Simulation summary

When tetragonal Cs<sub>2</sub>NbIBr<sub>5</sub> (I4mm, No. 107) is calculated with r2SCAN+rVV10, the computed energy band gap is 0.16 eV. We ran hybrid DFT (HSE06) on xenotime-type LuAsO<sub>4</sub> and found that its computed energy band gap is 5.98 eV.